Simulation summary

B2 S2 Te1 in I4₁md, no. 109, under 4.5 GPa; mBJ; harmonic mean of the directional hole effective masses 0.880 m0
O3 Si1 Sn1 in Pm-3m, no. 221; PBE0@PBE; computed bandgap 2.6 eV